AbC–AccA-stacked antiparallel van der Waals heterobilayer of GaSe-type AlSe on PtSe2, sites labeled bottom to top, uppercase for anions and lowercase for cations, strained to the same lattice parameter by r²SCAN+rVV10 (remark: not checked against measurements) -> vdW gap d_vdW (atomic plane to atomic plane) 3.212 angstrom, dipole potential step (upper vacuum relative to lower vacuum) 232.5 mV, interlayer shear mode frequency in the rigid-layer approximation 15.0 cm⁻¹, layer-breathing phonon frequency with the layers treated as rigid 26.5 cm⁻¹, net electron gain of the top layer from the bottom layer -6.59 ×10¹² cm⁻²
parallel-stacked bilayer MoSi2N4 (AbBcBbA BcCaCcB), P⊥ = 8 GPa, sites bottom → top, anions uppercase by DFT-LDA (remark: not checked against measurements) -> vdW gap d_vdW (atomic plane to atomic plane) 2.541 angstrom, dipole potential step (upper vacuum relative to lower vacuum) 387.5 mV, interlayer shear mode frequency in the rigid-layer approximation 32.5 cm⁻¹, layer-breathing phonon frequency with the layers treated as rigid 62.3 cm⁻¹, atom-averaged electrostatic potential of the upper layer minus that of the lower layer 377.6 mV
bilayer of α-In2Se3-type In2Te3 (fourfold side down) in AbBcA BaAcB stacking, stacking sequence read from the bottom up, capital letters denote anions by DFT-LDA (remark: not checked against measurements; rough, as the gap is nearly or fully closed; a layer's own planes slip at some shifts, so it may keep its form only by symmetry) -> vdW gap d_vdW (atomic plane to atomic plane) 3.005 angstrom, dipole potential step (upper vacuum relative to lower vacuum) -1474.8 mV, interlayer shear mode frequency in the rigid-layer approximation 12.3 cm⁻¹, layer-breathing phonon frequency with the layers treated as rigid 20.6 cm⁻¹
bilayer of GaSe-type GaInS2 (S-Ga-In-S from the bottom) on SnS2 in AbC AbbA stacking, sites labeled bottom to top, uppercase for anions and lowercase for cations, strained to the same lattice parameter by r²SCAN+rVV10 (remark: not checked against measurements) -> vdW gap d_vdW (atomic plane to atomic plane) 3.083 angstrom, dipole potential step (upper vacuum relative to lower vacuum) -402.6 mV, interlayer shear mode frequency in the rigid-layer approximation 17.2 cm⁻¹, layer-breathing phonon frequency with the layers treated as rigid 28.9 cm⁻¹, net electron gain of the top layer from the bottom layer -1.20 ×10¹² cm⁻²
parallel bilayer of Sb2Te3 in AbCaB CaBcA stacking, stacking sequence read from the bottom up, capital letters denote anions by DFT-LDA (remark: not checked against measurements) -> vdW gap d_vdW (atomic plane to atomic plane) 2.568 angstrom, interlayer shear mode frequency in the rigid-layer approximation 20.6 cm⁻¹, layer-breathing phonon frequency with the layers treated as rigid 26.5 cm⁻¹
stack of two α-In2Se3-type In2S3 quintuple layers in the AcBbA BcCaB configuration with their tetrahedrally coordinated sides toward the van der Waals gap, εxx = εyy = -4%, atomic planes listed from the bottom, A/B/C for anions and a/b/c for cations by r²SCAN+rVV10 (remark: not checked against measurements; a layer's own planes slip at some shifts, so it may keep its form only by symmetry) -> vdW gap d_vdW (atomic plane to atomic plane) 3.088 angstrom, dipole potential step (upper vacuum relative to lower vacuum) 2.4 mV, interlayer shear mode frequency in the rigid-layer approximation 13.1 cm⁻¹, layer-breathing phonon frequency with the layers treated as rigid 24.8 cm⁻¹, atom-averaged electrostatic potential of the upper layer minus that of the lower layer 1.9 mV, net electron gain of the top layer from the bottom layer 0.19 ×10¹² cm⁻²
AbA BcB-stacked Janus bilayer MoSSe (Se-Mo-S/S-Mo-Se), P⊥ = 1 GPa, sites bottom → top, anions uppercase by optB86b-vdW (remark: not checked against measurements; sensitive to the choice of valence shells) -> vdW gap d_vdW (atomic plane to atomic plane) 2.881 angstrom
parallel bilayer of GaSe-type AlSe on ZrS2 in AbC AbbA stacking, sites labeled bottom to top, uppercase for anions and lowercase for cations, strained to the same lattice parameter by optB86b-vdW (remark: not checked against measurements; sensitive to the choice of valence shells) -> vdW gap d_vdW (atomic plane to atomic plane) 3.061 angstrom
a parallel bilayer of GaSe-type AlSe on HfSe2 in AbC AbbA stacking, sites lettered from the bottom, anions in capitals, strained to a common lattice by DFT-LDA (remark: not checked against measurements) -> vdW gap d_vdW (atomic plane to atomic plane) 2.976 angstrom, dipole potential step (upper vacuum relative to lower vacuum) 149.6 mV, interlayer shear mode frequency in the rigid-layer approximation 17.2 cm⁻¹, layer-breathing phonon frequency with the layers treated as rigid 30.7 cm⁻¹
antiparallel bilayer of WGe2N4 in AbBcBbA CbBaBbC stacking, stacking sequence read from the bottom up, capital letters denote anions by r²SCAN+rVV10 -> vdW gap d_vdW (atomic plane to atomic plane) 2.949 angstrom, interlayer shear mode frequency in the rigid-layer approximation 9.7 cm⁻¹, layer-breathing phonon frequency with the layers treated as rigid 24.6 cm⁻¹
bilayer of HfSSe (S-Hf-Se from the bottom) in AbC BcA stacking, stacking sequence read from the bottom up, capital letters denote anions by r²SCAN+rVV10 -> vdW gap d_vdW (atomic plane to atomic plane) 3.212 angstrom, interlayer shear mode frequency in the rigid-layer approximation 10.0 cm⁻¹, layer-breathing phonon frequency with the layers treated as rigid 27.4 cm⁻¹
a bilayer of WSiGeN4 (N-Si-N-W-N-Ge-N from the bottom) in AbBcBbA BaAcAaB stacking, sites lettered from the bottom, anions in capitals by DFT-LDA (remark: not checked against measurements) -> vdW gap d_vdW (atomic plane to atomic plane) 2.776 angstrom, dipole potential step (upper vacuum relative to lower vacuum) -1078.4 mV, interlayer shear mode frequency in the rigid-layer approximation 21.1 cm⁻¹, layer-breathing phonon frequency with the layers treated as rigid 26.3 cm⁻¹
a bilayer of SnSSe (S-Sn-Se from the bottom) on GaSe in AbbA BcA stacking, sites lettered from the bottom, anions in capitals, strained to a common lattice by DFT-LDA (remark: not checked against measurements) -> vdW gap d_vdW (atomic plane to atomic plane) 2.894 angstrom, dipole potential step (upper vacuum relative to lower vacuum) 98.3 mV, interlayer shear mode frequency in the rigid-layer approximation 17.9 cm⁻¹, layer-breathing phonon frequency with the layers treated as rigid 29.2 cm⁻¹
a bilayer of PtSSe (S-Pt-Se from the bottom) on HfS2 in AbC AbC stacking, sites lettered from the bottom, anions in capitals, strained to a common lattice by optB86b-vdW (remark: not checked against measurements; sensitive to the choice of valence shells) -> vdW gap d_vdW (atomic plane to atomic plane) 2.818 angstrom
a bilayer of ZrSSe (Se-Zr-S from the bottom) on HfSe2 in AbC AcB stacking, sites lettered from the bottom, anions in capitals, strained to a common lattice by r²SCAN+rVV10 (remark: not checked against measurements) -> vdW gap d_vdW (atomic plane to atomic plane) 3.186 angstrom, dipole potential step (upper vacuum relative to lower vacuum) 110.0 mV, interlayer shear mode frequency in the rigid-layer approximation 13.4 cm⁻¹, layer-breathing phonon frequency with the layers treated as rigid 30.3 cm⁻¹, net electron gain of the top layer from the bottom layer -0.68 ×10¹² cm⁻²
van der Waals stack of two oppositely oriented MgCl2 monolayers in the AbC AcB arrangement, stacking sequence read from the bottom up, capital letters denote anions by rev-vdW-DF2 (remark: not checked against measurements) -> vdW gap d_vdW (atomic plane to atomic plane) 3.096 angstrom, dipole potential step (upper vacuum relative to lower vacuum) -9.1 mV, interlayer shear mode frequency in the rigid-layer approximation 19.6 cm⁻¹, layer-breathing phonon frequency with the layers treated as rigid 42.8 cm⁻¹, atom-averaged electrostatic potential of the upper layer minus that of the lower layer -9.0 mV
a bilayer of GaSe-type GaInS2 (S-In-Ga-S from the bottom) on PtSe2 in AbC AccA stacking, sites lettered from the bottom, anions in capitals, strained to a common lattice by rev-vdW-DF2 (remark: not checked against measurements; sensitive to the choice of valence shells) -> vdW gap d_vdW (atomic plane to atomic plane) 2.937 angstrom
AbbA BccB Ga2SSe homobilayer of GaSe-type layers, sequence Se-Ga-Ga-S / S-Ga-Ga-Se from the bottom up, stacking sequence read from the bottom up, capital letters denote anions by rev-vdW-DF2 (remark: not checked against measurements; sensitive to the choice of valence shells) -> vdW gap d_vdW (atomic plane to atomic plane) 3.092 angstrom
bilayer of H-WSeTe (Se-W-Te from the bottom) in AbA BcB stacking, stacking sequence read from the bottom up, capital letters denote anions by optB86b-vdW (remark: not checked against measurements; sensitive to the choice of valence shells) -> vdW gap d_vdW (atomic plane to atomic plane) 3.297 angstrom
AbbA–BaaB-stacked antiparallel homobilayer of GaSe-type GaTe, stacking sequence read from the bottom up, capital letters denote anions by r²SCAN+rVV10 -> vdW gap d_vdW (atomic plane to atomic plane) 3.570 angstrom, interlayer shear mode frequency in the rigid-layer approximation 11.7 cm⁻¹, layer-breathing phonon frequency with the layers treated as rigid 21.5 cm⁻¹